Calculated properties

At the HSE06 ΔSCF on r²SCAN+rVV10 geometries level, a C atom (in C5H5MgO3; bonded to H, O and 2 C; one of 2 alike) of the adsorbed product of the step O-Mg(C5H5)* + O3 → O-Mg(C5H5O3)* (earlier: MgCp2 binds at O-H and loses Cp as CpH) on hydroxylated MgO(111), with 13.1 bridging OH per nm² (coverage 1.09 per nm²) (remark: its lab check passed, but had no case like this; the product may have lower forms) shows an EB(C 1s) (adsorbate-free surface E_vac = 0, calibrated to one experimental line) of 289.46 eV.
At the B2GP-PLYP-D3(BJ)//ωB97X-D3(BJ) level, the gas-phase dissociative ionization e⁻ + SeMe(OtBu) → Se(OtBu) + CH3⁺ + 2 e⁻ (remark: not checked against measurements) shows a reaction threshold energy from thermochemistry at 0 K of 12.19 eV.